Computed values

formula & space group & functional & result \\
\hline
potassium silver hafnium chloride (KAg2HfCl8) & P-1, no. 2 & r²SCAN+rVV10 & mean Bader charge (K) 0.88 e; mean Bader charge (Ag) 0.71 e; mean Bader charge (Hf) 2.49 e; mean Bader charge (Cl) -0.60 e \\
NaCaBr3 & R-3 & r²SCAN+rVV10 & mean Bader charge (Na) 0.88 e; mean Bader charge (Ca) 1.56 e; mean Bader charge (Br) -0.81 e \\